r2SCAN+rVV10 gives FeNb3Se8S2 (No. 6) a Fe 3d partial density of states at the Fermi level per eV per Fe atom of 0.72, a Nb 4d partial density of states at the Fermi level per eV per Nb atom of 0.50, a Se 4p partial density of states at the Fermi level per eV per Se atom of 0.18 and a S 3p partial density of states at the Fermi level per eV per S atom of 0.19.
r2SCAN meta-GGA gives Nb (Im-3m) a small-sphere absorption in water over the 400–700 nm range of 13 μm²/μm³ and a small-sphere absorption in water over the 700–1350 nm range of 4.6 μm²/μm³.
r2SCAN+rVV10 predicts that Tl2CeAcSe4 (No. 10) has a first-neighbor distance r(Ce–Se) of 3.00 angstrom, a first-neighbor distance r(Ac–Se) of 3.09 angstrom and a first-neighbor distance r(Tl–Se) of 3.30 angstrom.
r2SCAN meta-GGA gives LaNiSi2 (No. 63) an elastic stiffness constant C44 of 91.5 GPa, an elastic stiffness constant C55 of 64.8 GPa and an elastic stiffness constant C66 of 86.5 GPa.
HSE06 hybrid DFT gives La5Tc2O12 (No. 12) a theoretical energy gap of 0.57 eV.
r2SCAN+U+rVV10 gives Rb3Mo2Cl9 (P63/mmc) an elastic stiffness constant C11 of 36.0 GPa, an elastic stiffness constant C12 of 12.8 GPa, an elastic stiffness constant C13 of 8.4 GPa, an elastic stiffness constant C33 of 30.6 GPa and an elastic stiffness constant C44 of 3.4 GPa.
r2SCAN+rVV10 gives TlSO2Cl (No. 4) an average atomic basin volume of thallium from Bader analysis of 31.0 Å3, an average atomic basin volume of sulfur from Bader analysis of 13.6 Å3, an average atomic basin volume of chlorine from Bader analysis of 31.4 Å3 and an average atomic basin volume of oxygen from Bader analysis of 18.6 Å3.
r2SCAN+U predicts that TlNpSnCl6 (P-31c) has an electric field gradient Vzz at Tl of 1.25 ×10²¹ V/m², an EFG asymmetry parameter η at the Tl site of 0.00, an electric field gradient Vzz at Sn of 2.11 ×10²¹ V/m², an EFG asymmetry parameter η at the Sn site of 0.00, an electric field gradient Vzz at Cl of -4.89 ×10²¹ V/m² and an EFG asymmetry parameter η at the Cl site of 0.65.
r2SCAN meta-GGA gives Pd5Ga3 (No. 65) a Pd 4d electron count per atom (filled states) of 9.3, a mean energy of the filled palladium 4d states measured from the Fermi level of -3.49 eV, a Ga 4s electron count per atom (filled states) of 1.1, a mean energy of the filled gallium 4s states measured from the Fermi level of -7.17 eV, a Ga 4p electron count per atom (filled states) of 2.0 and a mean energy of the filled gallium 4p states measured from the Fermi level of -4.27 eV.
r2SCAN meta-GGA gives MgNiCu (Imma) a DOS at EF of 0.53 per eV per atom.
r2SCAN meta-GGA predicts that Al2O3 (Pbcn) has a rigidity modulus of 164 GPa, a Young modulus of 406 GPa, a Poisson's coefficient ν of 0.24, a theoretical density of 4.07 g cm⁻³, a bulk modulus of 256 GPa and a universal anisotropy factor AU of 0.12. Experiment gives Al2O3 (R-3c) a Poisson's ratio of 0.23 (99% Al2O3 ceramic). Experiment gives Al2O3 (corundum, R-3c) a Young's modulus of 400 GPa (ceramic, sintered). Experiment gives Al2O3 (phase not stated) a shear modulus of 152 GPa (ceramic, 298 K, 99.5% pure), a density of 3980 kg/m³, or 3.98 g/cm³ (ceramic, 99.5% Al2O3) and a bulk modulus of 250.5 GPa (isothermal, ultrasonic).
r2SCAN+rVV10 shifted to the HSE06 gap predicts that Cu2C3N3H5I2 (No. 2) has a refractive index extrapolated to infinite wavelength of 1.95, a clamped-ion dielectric permittivity ε(∞) of 3.81, a RI at 589 nm of 2.02, a zero-frequency electronic birefringence Δn(0) of 0.110, a birefringence value (Δn) at λ = 589 nm of 0.115 and an Abbe number Vd of 18.